Relaxed structures from a DFT study of interstitial C at the threading edge (a-type) dislocation in SiC (P63mc)

They can include metastable forms and reference structures, such as a clean host or a free molecule. Learned potentials proposed many of the starting structures, and made any amorphous part.

The defect in the perfect supercell (C241Si240, charge -2), relaxed in r2SCAN:
481
Lattice="15.3883 -15.992 0 15.3883 15.992 0 0 0 10.0766" pbc="T T T"
Si 17.005 -13.114 0.034
Si 18.507 -10.576 0.006
Si 13.845 -7.986 0
Si 16.924 -7.981 0.001
Si 20.02 -7.965 0.001
Si 15.386 -5.324 0
Si 18.465 -5.322 0
Si 21.547 -5.319 0
Si 24.615 -5.335 -0.001
Si 16.926 -2.661 -0.001
Si 20.002 -2.661 0
Si 23.078 -2.662 0
Si 26.145 -2.672 -0.001
Si 21.539 0.003 -0.001
Si 24.61 0 -0.001
Si 12.29 10.628 -0.001
Si 13.794 13.244 0.004
Si 15.242 15.813 0.033
C 13.84 -13.324 1.882
C 16.914 -13.283 1.909
C 12.31 -10.66 1.888
C 15.382 -10.642 1.889
C 18.469 -10.631 1.896
C 7.699 -8 1.887
C 10.774 -7.997 1.887
C 13.847 -7.986 1.889
C 16.925 -7.982 1.891
C 20.006 -7.981 1.891
C 23.078 -7.997 1.888
C 6.164 -5.338 1.886
C 9.239 -5.334 1.886
C 12.312 -5.327 1.887
C 15.387 -5.323 1.889
C 18.464 -5.322 1.889
C 21.541 -5.324 1.889
C 24.613 -5.335 1.889
C 4.63 -2.677 1.883
C 7.705 -2.672 1.884
C 10.778 -2.666 1.886
C 13.852 -2.662 1.887
C 16.926 -2.66 1.888
C 20.001 -2.661 1.889
C 23.075 -2.664 1.889
C 26.145 -2.673 1.889
C 3.067 0.003 1.864
C 6.17 -0.009 1.883
C 9.242 -0.003 1.886
C 12.316 0.001 1.886
C 15.39 0.003 1.887
C 18.464 0.004 1.888
C 21.538 0.002 1.888
C 24.61 -0.002 1.888
C 27.677 -0.008 1.888
C 30.73 -0.016 1.907
C 4.612 2.665 1.877
C 7.693 2.661 1.885
C 10.772 2.664 1.886
C 13.85 2.666 1.886
C 16.927 2.668 1.887
C 20.003 2.667 1.887
C 23.08 2.665 1.888
C 26.156 2.663 1.888
C 6.152 5.332 1.887
C 9.229 5.326 1.887
C 12.309 5.328 1.887
C 15.388 5.331 1.886
C 18.466 5.331 1.886
C 21.544 5.33 1.887
C 24.622 5.328 1.888
C 10.764 7.988 1.888
C 13.846 7.992 1.886
C 16.927 7.995 1.886
C 20.007 7.995 1.886
C 12.297 10.647 1.889
C 15.384 10.657 1.885
C 18.468 10.66 1.884
C 13.822 13.304 1.895
C 16.923 13.326 1.876
Si 15.382 -14.215 2.5
Si 13.853 -11.551 2.517
Si 16.924 -11.524 2.535
Si 9.236 -8.887 2.518
Si 12.313 -8.886 2.519
Si 15.386 -8.877 2.521
Si 18.466 -8.871 2.528
Si 21.538 -8.887 2.519
Si 7.698 -6.221 2.517
Si 10.774 -6.22 2.518
Si 13.849 -6.215 2.52
Si 16.926 -6.213 2.521
Si 20.004 -6.212 2.522
Si 23.077 -6.222 2.52
Si 6.16 -3.555 2.516
Si 9.236 -3.555 2.517
Si 12.312 -3.552 2.518
Si 21.54 -3.551 2.52
Si 24.613 -3.557 2.52
Si 15.388 -3.55 2.519
Si 18.464 -3.549 2.52
Si 1.531 -0.882 2.489
Si 4.606 -0.884 2.493
Si 7.696 -0.892 2.516
Si 10.774 -0.888 2.517
Si 13.85 -0.886 2.518
Si 16.926 -0.885 2.519
Si 20.002 -0.885 2.519
Si 23.077 -0.888 2.52
Si 26.15 -0.893 2.52
Si 29.211 -0.904 2.534
Si 3.065 1.776 2.49
Si 6.142 1.77 2.51
Si 9.228 1.774 2.515
Si 12.309 1.777 2.517
Si 15.388 1.78 2.518
Si 18.465 1.78 2.518
Si 21.543 1.779 2.518
Si 24.621 1.775 2.519
Si 27.7 1.77 2.517
Si 4.607 4.438 2.513
Si 7.685 4.435 2.516
Si 10.767 4.44 2.517
Si 13.848 4.444 2.517
Si 16.927 4.446 2.517
Si 20.005 4.445 2.517
Si 23.084 4.442 2.518
Si 26.164 4.439 2.518
Si 9.226 7.101 2.519
Si 12.307 7.106 2.518
Si 15.387 7.11 2.517
Si 18.466 7.112 2.516
Si 21.545 7.109 2.517
Si 10.763 9.765 2.521
Si 13.846 9.773 2.517
Si 16.927 9.779 2.515
Si 20.006 9.777 2.515
Si 12.297 12.426 2.526
Si 15.385 12.443 2.512
Si 18.464 12.449 2.509
C 15.38 -14.214 4.393
C 13.85 -11.549 4.414
C 16.925 -11.526 4.415
C 9.236 -8.887 4.413
C 12.312 -8.884 4.414
C 15.387 -8.874 4.416
C 18.465 -8.87 4.418
C 21.538 -8.884 4.414
C 7.7 -6.223 4.411
C 10.776 -6.22 4.412
C 13.85 -6.214 4.414
C 16.926 -6.21 4.415
C 20.002 -6.211 4.415
C 23.075 -6.221 4.414
C 6.163 -3.559 4.409
C 9.24 -3.557 4.411
C 12.315 -3.552 4.412
C 21.538 -3.551 4.414
C 24.61 -3.558 4.415
C 15.389 -3.549 4.414
C 18.464 -3.548 4.414
C 1.529 -0.886 4.396
C 4.619 -0.892 4.39
C 7.701 -0.893 4.409
C 10.777 -0.889 4.411
C 13.852 -0.886 4.412
C 16.927 -0.884 4.413
C 20.001 -0.885 4.414
C 23.075 -0.889 4.414
C 26.147 -0.894 4.415
C 29.213 -0.903 4.413
C 3.067 1.779 4.397
C 6.149 1.775 4.409
C 9.231 1.775 4.411
C 12.311 1.778 4.412
C 15.388 1.779 4.412
C 18.465 1.78 4.413
C 21.541 1.778 4.413
C 24.618 1.775 4.414
C 27.695 1.772 4.414
C 4.61 4.443 4.412
C 7.689 4.439 4.412
C 10.769 4.441 4.412
C 13.848 4.443 4.412
C 16.927 4.444 4.412
C 20.005 4.444 4.412
C 23.083 4.442 4.413
C 26.161 4.44 4.414
C 9.226 7.103 4.413
C 12.307 7.106 4.413
C 15.387 7.108 4.412
C 18.466 7.109 4.411
C 21.545 7.107 4.412
C 10.761 9.765 4.414
C 13.844 9.771 4.413
C 16.926 9.774 4.411
C 20.006 9.774 4.41
C 12.295 12.427 4.417
C 15.382 12.438 4.411
C 18.463 12.441 4.408
Si 13.856 -13.334 5.04
Si 16.916 -13.321 5.032
Si 12.316 -10.665 5.038
Si 15.391 -10.657 5.044
Si 18.462 -10.656 5.045
Si 7.698 -7.997 5.036
Si 10.776 -7.998 5.037
Si 13.851 -7.993 5.039
Si 16.927 -7.991 5.041
Si 20.002 -7.991 5.04
Si 23.075 -8 5.038
Si 6.159 -5.329 5.034
Si 9.237 -5.332 5.035
Si 12.312 -5.329 5.037
Si 15.388 -5.327 5.038
Si 18.464 -5.326 5.039
Si 21.54 -5.328 5.039
Si 24.614 -5.335 5.038
Si 4.617 -2.661 5.031
Si 7.697 -2.667 5.034
Si 10.774 -2.665 5.035
Si 13.85 -2.663 5.037
Si 16.926 -2.662 5.038
Si 20.002 -2.662 5.038
Si 23.078 -2.665 5.038
Si 26.153 -2.671 5.04
Si 3.075 -0.002 5.03
Si 6.15 -0.006 5.032
Si 9.231 -0.003 5.035
Si 12.31 0.001 5.036
Si 15.388 0.003 5.036
Si 18.465 0.003 5.037
Si 21.541 0.001 5.037
Si 24.618 -0.002 5.038
Si 27.694 -0.008 5.044
Si 30.763 0.001 5.031
Si 4.597 2.657 5.042
Si 7.682 2.659 5.036
Si 10.766 2.663 5.035
Si 13.847 2.667 5.036
Si 16.926 2.669 5.036
Si 20.005 2.668 5.036
Si 23.084 2.665 5.037
Si 26.164 2.661 5.038
Si 6.144 5.324 5.038
Si 9.224 5.325 5.036
Si 12.306 5.33 5.036
Si 15.386 5.334 5.035
Si 18.466 5.335 5.035
Si 21.546 5.333 5.036
Si 24.626 5.328 5.037
Si 10.764 7.991 5.037
Si 13.846 7.998 5.036
Si 16.926 8.002 5.035
Si 20.006 8.001 5.035
Si 12.302 10.656 5.038
Si 15.386 10.669 5.037
Si 18.465 10.671 5.035
Si 13.84 13.322 5.043
Si 16.922 13.342 5.041
C 13.842 -13.325 6.93
C 16.904 -13.316 6.891
C 12.31 -10.66 6.927
C 18.466 -10.652 6.925
C 15.384 -10.649 6.93
C 7.698 -8.001 6.924
C 10.774 -7.997 6.926
C 13.848 -7.988 6.927
C 16.926 -7.985 6.928
C 20.005 -7.986 6.926
C 23.078 -7.997 6.927
C 6.163 -5.339 6.921
C 9.239 -5.334 6.924
C 12.313 -5.328 6.925
C 15.388 -5.324 6.927
C 18.465 -5.323 6.927
C 21.541 -5.325 6.926
C 24.614 -5.335 6.927
C 4.628 -2.677 6.914
C 7.705 -2.672 6.921
C 10.778 -2.666 6.924
C 13.852 -2.662 6.925
C 16.927 -2.66 6.926
C 20.002 -2.661 6.926
C 23.076 -2.664 6.926
C 26.148 -2.672 6.927
C 3.111 -0.022 6.894
C 6.168 -0.007 6.914
C 9.243 -0.003 6.922
C 12.316 0.001 6.924
C 15.39 0.003 6.925
C 18.464 0.003 6.926
C 21.538 0.002 6.926
C 24.612 -0.001 6.926
C 27.684 -0.005 6.929
C 30.754 0.01 6.891
C 4.606 2.662 6.932
C 7.692 2.662 6.924
C 10.772 2.664 6.924
C 13.85 2.666 6.924
C 16.927 2.668 6.925
C 20.003 2.667 6.925
C 23.08 2.666 6.926
C 26.156 2.664 6.927
C 6.151 5.33 6.927
C 9.229 5.327 6.925
C 12.309 5.329 6.925
C 15.388 5.331 6.924
C 18.466 5.332 6.924
C 21.544 5.33 6.925
C 24.622 5.329 6.925
C 10.765 7.989 6.925
C 13.846 7.993 6.925
C 16.927 7.995 6.923
C 20.006 7.995 6.924
C 12.3 10.651 6.925
C 15.385 10.659 6.926
C 18.466 10.661 6.923
C 13.84 13.317 6.924
C 16.923 13.332 6.931
Si 18.442 -12.453 7.578
Si 12.316 -12.443 7.559
Si 15.4 -12.444 7.553
Si 10.776 -9.775 7.557
Si 13.851 -9.77 7.558
Si 16.93 -9.771 7.558
Si 20 -9.768 7.559
Si 9.236 -7.109 7.556
Si 12.311 -7.105 7.557
Si 15.388 -7.104 7.558
Si 18.466 -7.103 7.559
Si 21.542 -7.103 7.558
Si 4.623 -4.442 7.553
Si 7.698 -4.445 7.554
Si 10.774 -4.442 7.556
Si 13.85 -4.439 7.557
Si 16.926 -4.438 7.558
Si 20.003 -4.439 7.558
Si 23.08 -4.441 7.558
Si 26.155 -4.447 7.557
Si 3.083 -1.772 7.573
Si 6.158 -1.78 7.551
Si 9.236 -1.778 7.554
Si 12.312 -1.776 7.556
Si 15.389 -1.774 7.557
Si 18.465 -1.773 7.557
Si 21.541 -1.775 7.558
Si 24.617 -1.778 7.558
Si 27.697 -1.784 7.557
Si 1.597 0.852 7.612
Si 4.612 0.877 7.573
Si 7.694 0.88 7.554
Si 10.774 0.887 7.555
Si 13.85 0.89 7.556
Si 16.927 0.892 7.556
Si 20.003 0.891 7.557
Si 23.08 0.889 7.557
Si 26.157 0.884 7.558
Si 29.247 0.877 7.552
Si 6.141 3.545 7.562
Si 9.225 3.548 7.556
Si 12.307 3.553 7.555
Si 15.387 3.556 7.555
Si 18.466 3.557 7.556
Si 21.544 3.555 7.556
Si 24.624 3.551 7.557
Si 7.687 6.214 7.557
Si 10.765 6.213 7.556
Si 13.847 6.219 7.556
Si 16.927 6.223 7.555
Si 20.006 6.222 7.555
Si 23.086 6.217 7.556
Si 9.228 8.88 7.557
Si 12.304 8.878 7.557
Si 15.387 8.888 7.556
Si 18.466 8.89 7.555
Si 21.548 8.882 7.555
Si 13.841 11.546 7.557
Si 16.926 11.562 7.56
Si 15.386 14.238 7.577
C 1.36 0.121 9.319
C 2.108 1.423 9.321
C 4.642 -4.484 9.447
C 7.706 -4.455 9.449
C 3.161 -1.857 9.446
C 6.189 -1.799 9.446
C 9.249 -1.781 9.449
C 4.723 0.851 9.446
C 7.739 0.884 9.447
C 10.791 0.887 9.449
C 9.238 3.551 9.45
C 12.314 3.552 9.45
C 16.927 6.215 9.45
C 20.006 6.215 9.45
C 18.468 8.875 9.449
C 21.554 8.866 9.449
C 12.312 -12.441 9.452
C 15.377 -12.397 9.454
C 18.548 -12.274 9.458
C 10.772 -9.774 9.452
C 13.839 -9.751 9.452
C 16.927 -9.742 9.455
C 20.039 -9.711 9.452
C 9.237 -7.113 9.45
C 12.307 -7.1 9.452
C 15.384 -7.093 9.453
C 18.468 -7.091 9.454
C 21.554 -7.084 9.452
C 26.148 -4.453 9.453
C 10.776 -4.442 9.45
C 13.849 -4.436 9.452
C 16.926 -4.434 9.453
C 20.004 -4.434 9.453
C 23.081 -4.435 9.452
C 12.318 -1.775 9.45
C 15.39 -1.772 9.451
C 18.464 -1.772 9.452
C 21.538 -1.773 9.452
C 24.608 -1.777 9.452
C 27.672 -1.795 9.454
C 13.857 0.89 9.45
C 16.928 0.891 9.451
C 20.001 0.891 9.451
C 23.072 0.889 9.452
C 26.136 0.885 9.452
C 29.197 0.874 9.454
C 6.164 3.554 9.452
C 15.389 3.554 9.45
C 18.466 3.554 9.45
C 21.542 3.553 9.451
C 24.62 3.552 9.452
C 7.698 6.221 9.452
C 10.768 6.209 9.451
C 13.848 6.213 9.45
C 23.086 6.212 9.451
C 9.23 8.881 9.452
C 12.296 8.858 9.451
C 15.386 8.873 9.45
C 13.812 11.484 9.45
C 16.929 11.536 9.451
C 15.285 14.056 9.457
Si 3.078 -0.004 10.032
Si 13.866 -13.338 10.073
Si 12.315 -10.665 10.074
Si 15.38 -10.637 10.075
Si 7.699 -8.004 10.074
Si 10.774 -7.998 10.075
Si 6.166 -5.349 10.072
Si 9.238 -5.336 10.073
Si 12.31 -5.327 10.075
Si 4.653 -2.703 10.067
Si 7.707 -2.674 10.071
Si 10.777 -2.665 10.073
Si 13.851 -2.662 10.075
Si 6.203 -0.017 10.067
Si 9.252 -0.001 10.072
Si 12.318 0.001 10.074
Si 15.39 0.003 10.075
Si 18.465 0.004 10.075
Si 27.673 -0.007 10.074
Si 4.598 2.643 10.057
Si 7.693 2.659 10.069
Si 10.772 2.663 10.073
Si 13.85 2.666 10.074
Si 16.927 2.668 10.074
Si 20.004 2.667 10.074
Si 23.083 2.665 10.075
Si 26.164 2.662 10.074
Si 6.154 5.329 10.072
Si 9.229 5.323 10.074
Si 12.309 5.327 10.074
Si 15.388 5.331 10.073
Si 18.466 5.332 10.073
Si 21.545 5.33 10.074
Si 24.625 5.327 10.075
Si 7.692 7.995 10.075
Si 10.763 7.982 10.075
Si 13.847 7.991 10.073
Si 16.928 7.995 10.072
Si 20.007 7.994 10.072
Si 15.388 10.657 10.071
Si 18.47 10.66 10.068
Si 16.935 13.347 10.056

The defect in the perfect supercell (C241Si240, charge +1, net moment 1 μB), relaxed in r2SCAN:
481
Lattice="15.3883 -15.992 0 15.3883 15.992 0 0 0 10.0766" pbc="T T T"
Si 13.838 -13.285 0.014
Si 16.942 -13.284 0.037
Si 18.471 -10.641 0.002
Si 3.119 -0.002 0.026
Si 4.624 2.674 0
C 13.849 13.304 1.838
C 13.844 -13.311 1.891
C 16.926 -13.311 1.911
C 15.388 -10.65 1.887
C 18.464 -10.654 1.89
C 12.308 -10.65 1.882
C 7.695 -7.995 1.876
C 10.771 -7.988 1.879
C 13.849 -7.987 1.881
C 16.928 -7.988 1.882
C 20.005 -7.991 1.881
C 6.158 -5.333 1.876
C 9.233 -5.327 1.878
C 12.311 -5.325 1.879
C 15.389 -5.324 1.879
C 18.467 -5.326 1.878
C 21.545 -5.328 1.876
C 24.621 -5.332 1.872
C 4.621 -2.669 1.879
C 7.695 -2.665 1.88
C 10.772 -2.663 1.879
C 13.85 -2.662 1.878
C 16.928 -2.662 1.877
C 20.006 -2.663 1.876
C 23.084 -2.664 1.872
C 26.16 -2.667 1.866
C 3.096 -0.003 1.894
C 6.157 -0.002 1.886
C 9.233 0 1.88
C 12.31 0 1.878
C 15.388 0 1.877
C 18.466 0 1.876
C 21.542 0.001 1.874
C 24.617 0.002 1.871
C 27.677 0.006 1.857
C 4.614 2.667 1.888
C 7.692 2.665 1.882
C 10.77 2.663 1.878
C 13.848 2.663 1.876
C 16.927 2.663 1.875
C 20.005 2.664 1.875
C 23.081 2.666 1.874
C 26.156 2.671 1.874
C 6.153 5.332 1.883
C 9.23 5.328 1.878
C 12.309 5.326 1.875
C 15.388 5.325 1.874
C 18.466 5.326 1.874
C 21.544 5.328 1.875
C 24.62 5.335 1.877
C 7.693 7.996 1.877
C 10.77 7.989 1.873
C 13.849 7.987 1.871
C 16.928 7.987 1.872
C 20.008 7.989 1.874
C 12.309 10.649 1.865
C 15.389 10.649 1.867
C 18.471 10.648 1.871
C 16.931 13.307 1.856
C 15.382 15.982 1.854
Si 29.199 -0.913 2.431
Si 15.381 -14.206 2.497
Si 13.846 -11.529 2.518
Si 16.925 -11.532 2.531
Si 9.233 -8.88 2.509
Si 12.309 -8.87 2.511
Si 15.388 -8.87 2.514
Si 18.466 -8.874 2.515
Si 21.543 -8.881 2.511
Si 7.698 -6.22 2.508
Si 10.773 -6.212 2.51
Si 13.85 -6.209 2.511
Si 16.928 -6.21 2.511
Si 20.005 -6.213 2.51
Si 23.081 -6.219 2.506
Si 6.162 -3.559 2.51
Si 9.236 -3.552 2.51
Si 21.543 -3.552 2.506
Si 24.618 -3.557 2.502
Si 12.312 -3.549 2.51
Si 15.389 -3.548 2.51
Si 18.466 -3.549 2.508
Si 1.559 -0.91 2.459
Si 4.627 -0.897 2.525
Si 7.698 -0.89 2.513
Si 10.773 -0.887 2.51
Si 13.85 -0.886 2.509
Si 16.927 -0.886 2.508
Si 20.003 -0.887 2.506
Si 23.077 -0.888 2.503
Si 26.147 -0.891 2.501
Si 3.081 1.779 2.522
Si 6.157 1.777 2.516
Si 9.233 1.776 2.511
Si 12.31 1.776 2.509
Si 15.388 1.776 2.508
Si 18.465 1.776 2.507
Si 21.541 1.777 2.506
Si 24.616 1.779 2.504
Si 27.689 1.784 2.502
Si 4.616 4.448 2.517
Si 7.693 4.442 2.512
Si 10.77 4.439 2.509
Si 13.848 4.438 2.507
Si 16.927 4.437 2.506
Si 20.005 4.439 2.506
Si 23.082 4.443 2.507
Si 26.157 4.451 2.508
Si 9.23 7.104 2.507
Si 12.308 7.1 2.504
Si 15.388 7.099 2.504
Si 18.468 7.1 2.505
Si 21.547 7.103 2.506
Si 10.767 9.763 2.501
Si 13.848 9.76 2.499
Si 16.931 9.76 2.501
Si 20.012 9.762 2.505
Si 12.303 12.422 2.487
Si 15.389 12.422 2.487
Si 18.478 12.421 2.497
C 1.563 -0.929 4.35
C 29.163 -0.941 4.3
C 15.372 -14.244 4.415
C 16.919 -11.551 4.423
C 13.848 -11.538 4.408
C 9.235 -8.88 4.403
C 12.31 -8.872 4.404
C 15.388 -8.875 4.409
C 18.463 -8.879 4.409
C 21.541 -8.883 4.406
C 7.697 -6.219 4.402
C 10.772 -6.212 4.404
C 13.85 -6.21 4.405
C 16.927 -6.212 4.405
C 20.005 -6.215 4.404
C 23.081 -6.22 4.401
C 6.158 -3.557 4.404
C 9.233 -3.551 4.404
C 21.544 -3.552 4.4
C 24.621 -3.556 4.397
C 12.311 -3.549 4.404
C 15.389 -3.548 4.404
C 18.467 -3.55 4.403
C 4.61 -0.892 4.421
C 7.692 -0.889 4.407
C 10.77 -0.886 4.405
C 13.849 -0.886 4.403
C 16.927 -0.886 4.402
C 20.005 -0.887 4.401
C 23.08 -0.888 4.397
C 26.152 -0.889 4.398
C 3.072 1.774 4.417
C 6.15 1.776 4.411
C 9.229 1.776 4.406
C 12.308 1.776 4.403
C 15.387 1.776 4.402
C 18.466 1.776 4.401
C 21.544 1.777 4.4
C 24.62 1.779 4.399
C 27.692 1.781 4.397
C 4.612 4.443 4.412
C 7.69 4.441 4.406
C 10.768 4.439 4.403
C 13.848 4.439 4.401
C 16.928 4.438 4.4
C 20.007 4.439 4.4
C 23.085 4.442 4.401
C 26.16 4.449 4.402
C 9.228 7.103 4.401
C 12.308 7.101 4.399
C 15.389 7.1 4.398
C 18.469 7.1 4.399
C 21.549 7.103 4.4
C 10.765 9.762 4.394
C 13.848 9.761 4.394
C 16.931 9.761 4.395
C 20.015 9.76 4.397
C 12.299 12.415 4.382
C 15.389 12.423 4.386
C 18.481 12.415 4.389
Si 15.339 15.898 4.75
Si 13.83 -13.312 5.024
Si 16.926 -13.334 5.04
Si 18.466 -10.653 5.035
Si 12.303 -10.643 5.028
Si 15.385 -10.646 5.037
Si 7.695 -7.995 5.026
Si 10.769 -7.985 5.028
Si 13.848 -7.983 5.03
Si 16.927 -7.985 5.032
Si 20.005 -7.99 5.03
Si 6.16 -5.336 5.026
Si 9.234 -5.326 5.028
Si 12.311 -5.323 5.029
Si 15.389 -5.322 5.029
Si 18.467 -5.324 5.028
Si 21.544 -5.328 5.026
Si 24.619 -5.334 5.021
Si 4.622 -2.675 5.029
Si 7.697 -2.666 5.029
Si 10.773 -2.662 5.029
Si 13.85 -2.661 5.028
Si 16.928 -2.661 5.027
Si 20.005 -2.663 5.025
Si 23.081 -2.665 5.022
Si 26.157 -2.67 5.016
Si 3.067 0.001 5.03
Si 6.156 -0.001 5.033
Si 9.233 0 5.03
Si 12.31 0.001 5.028
Si 15.388 0.001 5.027
Si 18.465 0.001 5.025
Si 21.541 0.001 5.023
Si 24.613 0.001 5.019
Si 27.687 0.004 5.001
Si 4.617 2.669 5.036
Si 7.694 2.665 5.031
Si 10.771 2.663 5.028
Si 13.849 2.662 5.026
Si 16.927 2.662 5.025
Si 20.004 2.663 5.024
Si 23.079 2.667 5.023
Si 26.15 2.675 5.023
Si 6.155 5.333 5.032
Si 9.231 5.327 5.027
Si 12.309 5.324 5.025
Si 15.388 5.323 5.024
Si 18.467 5.324 5.024
Si 21.544 5.327 5.025
Si 24.618 5.337 5.026
Si 7.693 7.996 5.027
Si 10.768 7.986 5.022
Si 13.848 7.983 5.021
Si 16.93 7.982 5.022
Si 20.011 7.984 5.024
Si 12.303 10.64 5.012
Si 15.39 10.639 5.015
Si 18.478 10.636 5.018
Si 13.831 13.289 4.987
Si 16.946 13.282 5.001
C 15.386 15.456 6.525
C 16.948 -13.261 6.934
C 13.797 -13.204 6.912
C 12.29 -10.61 6.916
C 15.387 -10.631 6.926
C 18.474 -10.631 6.923
C 7.695 -7.994 6.915
C 10.765 -7.975 6.916
C 13.848 -7.978 6.919
C 16.929 -7.981 6.92
C 20.009 -7.984 6.918
C 6.16 -5.334 6.914
C 9.232 -5.323 6.916
C 12.31 -5.321 6.917
C 15.389 -5.321 6.917
C 18.468 -5.323 6.917
C 21.547 -5.326 6.914
C 24.623 -5.33 6.91
C 4.621 -2.67 6.918
C 7.695 -2.664 6.917
C 10.771 -2.661 6.917
C 13.85 -2.661 6.916
C 16.928 -2.661 6.915
C 20.008 -2.662 6.914
C 23.087 -2.663 6.911
C 26.172 -2.66 6.906
C 3.051 0.003 6.936
C 6.154 -0.002 6.92
C 9.231 0 6.918
C 12.309 0.001 6.916
C 15.388 0 6.915
C 18.467 0 6.914
C 21.545 0 6.912
C 24.621 0.002 6.907
C 27.721 0.021 6.903
C 4.615 2.671 6.927
C 7.692 2.665 6.92
C 10.77 2.663 6.916
C 13.848 2.662 6.915
C 16.927 2.662 6.913
C 20.005 2.662 6.913
C 23.08 2.666 6.912
C 26.152 2.682 6.913
C 6.155 5.335 6.921
C 9.23 5.327 6.916
C 12.308 5.324 6.913
C 15.388 5.322 6.912
C 18.468 5.322 6.913
C 21.546 5.325 6.913
C 24.617 5.34 6.915
C 7.694 7.998 6.915
C 10.766 7.985 6.911
C 13.847 7.982 6.909
C 16.931 7.979 6.911
C 20.015 7.978 6.912
C 12.298 10.633 6.901
C 15.393 10.633 6.905
C 18.494 10.615 6.907
C 17.001 13.215 6.896
C 13.823 13.259 6.888
C 15.383 -15.464 7.296
Si 12.265 -12.36 7.549
Si 10.755 -9.742 7.549
Si 9.228 -7.096 7.547
Si 12.307 -7.093 7.549
Si 21.547 -7.1 7.547
Si 4.624 -4.456 7.546
Si 7.696 -4.441 7.548
Si 10.771 -4.436 7.548
Si 13.85 -4.435 7.548
Si 16.929 -4.435 7.548
Si 20.007 -4.437 7.546
Si 23.084 -4.44 7.543
Si 26.161 -4.446 7.538
Si 9.235 -1.776 7.549
Si 12.311 -1.774 7.548
Si 15.389 -1.774 7.547
Si 18.467 -1.775 7.546
Si 21.545 -1.775 7.544
Si 24.624 -1.776 7.539
Si 27.711 -1.774 7.541
Si 10.772 0.888 7.548
Si 13.849 0.887 7.547
Si 16.927 0.886 7.546
Si 20.004 0.887 7.544
Si 23.078 0.891 7.543
Si 26.141 0.901 7.535
Si 12.31 3.548 7.546
Si 15.388 3.547 7.545
Si 18.465 3.547 7.545
Si 9.234 3.552 7.549
Si 21.541 3.551 7.545
Si 24.608 3.564 7.545
Si 7.696 6.221 7.549
Si 10.769 6.21 7.545
Si 13.848 6.206 7.543
Si 16.928 6.204 7.543
Si 20.008 6.206 7.544
Si 23.078 6.222 7.546
Si 9.234 8.883 7.544
Si 12.304 8.861 7.54
Si 15.389 8.857 7.54
Si 18.48 8.851 7.543
Si 21.545 8.879 7.545
Si 13.833 11.488 7.532
Si 16.965 11.466 7.54
Si 15.435 13.931 7.532
Si 15.382 -12.389 7.564
Si 18.493 -12.386 7.561
Si 20.014 -9.753 7.554
Si 13.842 -9.745 7.553
Si 16.93 -9.748 7.555
Si 15.389 -7.093 7.55
Si 18.469 -7.096 7.55
Si 3.087 -1.795 7.558
Si 6.161 -1.78 7.55
Si 4.632 0.89 7.556
Si 7.697 0.889 7.552
Si 29.072 1.1 7.626
Si 6.162 3.559 7.554
Si 1.698 1.044 7.708
C 12.299 -12.414 9.444
C 10.765 -9.759 9.443
C 13.847 -9.761 9.447
C 16.929 -9.762 9.45
C 20.009 -9.762 9.448
C 9.229 -7.101 9.442
C 12.309 -7.1 9.444
C 15.389 -7.099 9.445
C 18.468 -7.101 9.444
C 21.547 -7.103 9.442
C 4.618 -4.447 9.441
C 7.693 -4.441 9.442
C 10.771 -4.439 9.443
C 13.85 -4.438 9.443
C 16.929 -4.438 9.442
C 20.007 -4.439 9.441
C 23.086 -4.44 9.437
C 26.164 -4.443 9.432
C 3.083 -1.775 9.448
C 6.157 -1.777 9.444
C 9.233 -1.776 9.444
C 12.311 -1.776 9.442
C 15.389 -1.776 9.441
C 18.468 -1.776 9.44
C 21.546 -1.776 9.438
C 24.625 -1.774 9.433
C 27.705 -1.771 9.43
C 4.63 0.893 9.449
C 7.697 0.889 9.446
C 10.772 0.888 9.443
C 13.849 0.887 9.441
C 16.927 0.887 9.44
C 20.005 0.887 9.438
C 23.08 0.89 9.437
C 26.151 0.898 9.427
C 12.31 3.55 9.441
C 15.388 3.548 9.439
C 18.466 3.549 9.439
C 6.158 3.558 9.448
C 9.232 3.552 9.443
C 21.542 3.552 9.439
C 24.616 3.561 9.439
C 7.695 6.221 9.443
C 10.771 6.214 9.439
C 13.849 6.211 9.438
C 16.927 6.21 9.438
C 20.005 6.212 9.439
C 23.079 6.222 9.44
C 9.235 8.884 9.438
C 12.31 8.875 9.434
C 15.389 8.87 9.434
C 18.469 8.871 9.437
C 21.543 8.882 9.44
C 13.851 11.534 9.422
C 16.934 11.529 9.431
C 15.403 14.205 9.394
C 15.39 -12.428 9.458
C 18.475 -12.418 9.457
C 1.6 0.927 9.544
C 29.204 0.926 9.482
Si 15.397 -15.978 10.025
Si 13.848 13.31 10.036
Si 12.302 -10.638 10.072
Si 15.388 -10.64 10.075
Si 7.694 -7.994 10.065
Si 10.768 -7.984 10.068
Si 13.849 -7.982 10.069
Si 16.928 -7.983 10.071
Si 20.008 -7.986 10.069
Si 6.159 -5.334 10.065
Si 9.233 -5.326 10.066
Si 12.311 -5.323 10.067
Si 15.389 -5.322 10.067
Si 18.467 -5.324 10.067
Si 21.545 -5.327 10.064
Si 24.621 -5.332 10.06
Si 4.626 -2.672 10.068
Si 7.698 -2.666 10.068
Si 10.773 -2.663 10.067
Si 13.85 -2.662 10.066
Si 16.928 -2.662 10.065
Si 20.006 -2.663 10.064
Si 23.083 -2.665 10.06
Si 26.159 -2.667 10.054
Si 6.167 -0.001 10.073
Si 9.237 0 10.068
Si 12.312 0 10.066
Si 15.388 0 10.065
Si 18.465 0 10.064
Si 21.541 0 10.062
Si 24.613 0.002 10.058
Si 27.669 0.005 10.063
Si 7.697 2.666 10.07
Si 10.772 2.663 10.066
Si 13.849 2.662 10.065
Si 16.927 2.662 10.064
Si 20.003 2.663 10.063
Si 23.078 2.667 10.063
Si 26.151 2.678 10.062
Si 6.158 5.337 10.071
Si 9.233 5.329 10.066
Si 12.309 5.324 10.063
Si 15.388 5.323 10.062
Si 18.466 5.323 10.063
Si 21.543 5.328 10.064
Si 24.617 5.338 10.065
Si 7.695 7.998 10.065
Si 10.77 7.989 10.062
Si 13.848 7.984 10.06
Si 16.929 7.983 10.061
Si 20.008 7.986 10.063
Si 12.308 10.648 10.055
Si 15.391 10.642 10.055
Si 18.475 10.643 10.062
Si 16.942 13.307 10.052
